Simulation summary

According to DFT-r2SCAN, the (001) surface of nickel indium gallium nitride (Ni₈In₃GaN₂) [P2₁/m] (remark: on (001), nearest to Ni, at a higher saddle than the lowest, with the bond at 1.22 Å) has a r2SCAN saddle-point energy for CO₂ dissociation of 0.42 eV.